{"compound": "Co2SnO5(OH)", "space_group": "Cm", "method": "PBE", "ΔEf [eV/atom]": -1.07}